ZnS, (110) film, about 10 Å thick, with O for the outermost S by HSE06+D3(BJ) -> theoretical smallest direct gap 2.497 eV
CaPbTe2(11-20) slab (R-3m), 9.0 Å film by PBE0@PBE -> theoretical smallest direct gap 2.902 eV